| Compound | Space group | System | Method | Remark | Result |
|---|---|---|---|---|---|
| Hf5ZrAl2C2 | Amm2 | - | HSE12s | - | electronic DOS in a window of about ±0.4 eV centered on the Fermi energy 0.439 states/eV per atom |
| lautite (CuAsS) | Pnma | - | r2SCAN | - | electronic DOS in a window of about ±0.4 eV centered on the Fermi energy 0.072 states/eV per atom |
| La4PoTe3 | Pm-3m | Bi substituting for Po, 1 in 4 | r²SCAN+SOC | - | electronic DOS in a window of about ±0.4 eV centered on the Fermi energy 0.686 states/eV per atom |
| TiVPt₃Si₅ | P3m1 | Ag dopant on a Pt site (site 3 of 3), 1 of 9 replaced | PBEsol | - | electronic DOS in a window of about ±0.4 eV centered on the Fermi energy 0.632 states/eV per atom; electron spin polarization in an energy window around EF 2.99 %; largest local magnetic moment (spin contribution) 0.145 Bohr magnetons |
| Hf₂GeSb | P6₃/mmc | neutral antisite Sb on the Ge sublattice, 32-atom host supercell | PBEsol | - | electronic DOS in a window of about ±0.4 eV centered on the Fermi energy 0.459 states/eV per atom |
| Sc2Pt3IrGe4 | C222 | Sn substituting for Ge (site 1 of 3), 1 in 12 | PBEsol | - | electronic DOS in a window of about ±0.4 eV centered on the Fermi energy 0.448 states/eV per atom |
| CrAu5 | Cmmm | Co substituting for Cr, 1 in 4 | r²SCAN+rVV10 | - | electronic DOS in a window of about ±0.4 eV centered on the Fermi energy 0.349 states/eV per atom; electron spin polarization in an energy window around EF 3.24 %; net spin magnetisation per cell 2.285 Bohr magnetons; largest local magnetic moment (spin contribution) 3.913 Bohr magnetons |
| MgIrCuAl | F4̄3m | neutral antisite Ir on the Cu sublattice, 32-atom host supercell | vdW-DF-C09 | - | electronic DOS in a window of about ±0.4 eV centered on the Fermi energy 0.371 states/eV per atom |
| Nb₄Mo₅ | P3̄m1 | neutral Mo vacancy (next to 8 Nb), 36-atom host supercell | r2SCAN | - | electronic DOS in a window of about ±0.4 eV centered on the Fermi energy 0.602 states/eV per atom |
| Ca₅Mg₄Al | P4/mmm | neutral antisite Ca on the Al sublattice, 40-atom host supercell | LDA | - | electronic DOS in a window of about ±0.4 eV centered on the Fermi energy 0.748 states/eV per atom |
| ZrZn₃ | P6₃/mmc | - | optB88-vdW | - | electronic DOS in a window of about ±0.4 eV centered on the Fermi energy 0.408 states/eV per atom |
| Ti3GaN2 | P63/mmc | O substituting for N, 1 in 16 | r2SCAN | - | electronic DOS in a window of about ±0.4 eV centered on the Fermi energy 0.467 states/eV per atom |
| Ca₃YHf₂As₆ | C2/m | neutral Ca vacancy (site 2 of 2), 36-atom host supercell | r2SCAN | - | electronic DOS in a window of about ±0.4 eV centered on the Fermi energy 0.369 states/eV per atom |
| CoIn5 | I4/mcm | (100) surface, 3.5 Å film | HSE06 | doubtful | electronic DOS in a window of about ±0.4 eV centered on the Fermi energy 0.361 states/eV per atom |
| ZrTa2Ir9 | P4/mmm | neutral Ta vacancy, 24-atom cell | AM05 | - | electronic DOS in a window of about ±0.4 eV centered on the Fermi energy 0.760 states/eV per atom |
| Fr₂CuF₆ | Fm3̄m | Ag dopant on a Cu site, 1 of 4 replaced | r2SCAN | doubtful: the cells may differ in a second way, such as a distortion that only some of them made, so their differences needn't come from the stated change | electronic DOS in a window of about ±0.4 eV centered on the Fermi energy 0.282 states/eV per atom; electron spin polarization in an energy window around EF 80.89 % |